1. LaPbSbO6 [P312, #149], biaxially strained by +2% in the (11-20) plane, cell otherwise fixed: r2SCAN meta-GGA (remark: without LO-TO splitting) highest Γ-point phonon frequency 631 cm^-1
2. PbCd2ZnSe4 [Pm, #6], -1.2% biaxial strain parallel to (001): DFT-LDA calculated direct band gap 1.125 eV
3. Ti2Mo2Pt [I4/mmm, #139]: r2SCAN meta-GGA formation enthalpy -0.56 eV/atom
4. ordered AlP0.75As0.25 [R3m, #160]: GGA-PBEsol ε(0) 10.8